Computed values

1. TiTaMn6 (Fm-3m): r2SCAN meta-GGA crystal density 7.99 g/cm^3, energy relative to the most stable decomposition products 92 meV per atom, cohesive energy per atom 3.99 eV per atom, DOS at EF 0.66 per eV per atom
2. ordered BiSb1.5P1.5 (C2/m): r2SCAN+rVV10 net magnetic moment μ 0.00 μB/atom
3. C14 Laves phase Mg2Cu3Si: the RPA on formation and cohesion (on r2SCAN's orbitals) E_coh (RPA) 3.04 eV per atom, RPA formation energy -0.21 eV per atom
4. TiMo6Mn (R-3m), double counting: fixed, kelvin: 600: PBEsol+DMFT at 600 K with a fixed double counting relative DMFT spectral weight of the magnetic ions at the poorer gap edge (taken as 0 for no gap or a gap set by a wide band) 0.00 %
5. SrLa2NiTe5 (P21/m): r2SCAN meta-GGA formation energy from the elements -1.48 eV per atom
6. TiMo2Si (P42/mmc), (212) surface plane: r2SCAN meta-GGA γ_surf 2.66 J m-2
7. Cs4SiTe4 (P-43m): AFQMC on cohesion (with the RPA's size correction) cohesive energy from auxiliary-field quantum Monte Carlo 2.88 eV per atom, ratio of the correlation contribution to the total cohesive energy 41 %
8. Bi2O3 (P42/m): r2SCAN meta-GGA crystal density 8.71 g/cm^3, energy relative to the most stable decomposition products 162 meV per atom, cohesive energy per atom 3.74 eV per atom [lab value: Bi2O3 (P21/c): density = 9.33 g/cm³ (296.45 K), cohesive energy = 3.61 eV per atom (heats of formation)]